r2SCAN meta-GGA predicts that UCoGa5 [P4/mmm] (uniaxially strained by +2% along [001]) has a D(E) averaged from about 0.2 eV below to about 0.2 eV above E_F of 0.511 states/eV per atom, an E(ε) − E(0) of 3.582 meV atom⁻¹ and a σ (uniaxial, tension positive) of 3.432 GPa.
AM05 predicts that In3B3As4Sb2 [P3m1] has a D(E) averaged from about 0.4 eV below to about 0.4 eV above E_F of 0.226 states/eV per atom.